formula, system, functional, remark, ¹⁷O quadrupole coupling constant (C_Q) [MHz]
am-InGaZnO₄, "O atom (bonded to 3 Zn; to 4 Zn without the defect; 1.79 Å from the defect) at an O vacancy (charge +2; the missing O was bonded to 1 Ga and 2 Zn; nearest metals Zn at 1.9 Å, Ga at 2.1 Å, Zn at 2.6 Å, Zn at 2.8 Å and Zn at 3.3 Å)", LAK on r2SCAN geometries, such values missed their lab check; a learned potential made the glass, 3.43